Simulation summary

trigonal Co4In3Ni3 (#156) was studied in HSE06 (remark: doubtful: it relaxed to a cell whose proportions differ from the given one's by over 8%), where its V/N equals 15.7 Å³/atom.